Within DFT-r2SCAN, NaLiCdI4 [P2/m] is found to have a mean electron effective mass of 0.50 electron masses.
Within rev-vdW-DF2, ZnIn4P4S [R3m] (remark: doubtful: the gap is so narrow that the bands may be inverted) is found to have a mean electron effective mass of 0.04 electron masses.
Within GAM, ordered RbBr0.75I0.25 [Cmmm, No. 65] is found to have a mean electron effective mass of 0.36 electron masses.
CsBe4P2As [P4/mmm, No. 123] was studied in mTASK, where its mean electron effective mass equals 0.35 electron masses.